Simulation summary

crystal, symmetry, functional, result
orthorhombic Ge1 Ir1 P1, #31, DFT-r2SCAN, C11 303 GPa; C12 116 GPa; C13 47.5 GPa; C22 360 GPa; C23 121 GPa; C33 442 GPa
orthorhombic Ge2 Sb2 Sc5, #64, DFT-r2SCAN, V_zz at the Ge nucleus 5.60 ×10²¹ V/m²; asymmetry parameter of the electric field gradient at Ge 0.21; absolute value of eQV_zz/h at the germanium nucleus 26.5 MHz; highest zero-field quadrupole resonance frequency of the Ge nuclei 4.40 MHz; V_zz at the Sb nucleus -4.10 ×10²¹ V/m²; asymmetry parameter of the electric field gradient at Sb 0.55
tetragonal Bi1 Nb1 Zr2, #123, DFT-r2SCAN, formation enthalpy -0.2 eV atom⁻¹
monoclinic Ag1 O5 Te1 V1, #14, DFT-r2SCAN, formation enthalpy -1.6 eV atom⁻¹